DFT-r2SCAN gives a neutral Al-on-Rh antisite in Rh2CuAl [P4/mmm] (32-atom cell) an average outward displacement of the defect's nearest neighbors of 0.054 Å and a largest atomic shift in the host crystal of 0.136 Å.

OFR2 gives a Sn-for-In substitution (Sn_{In}) (site 2 of 3) in intermetallic PtIn5 [Fmmm, orthorhombic] (site fraction 1/20) an average DOS within approximately ±0.4 eV of the Fermi level of 0.279 states/eV per atom.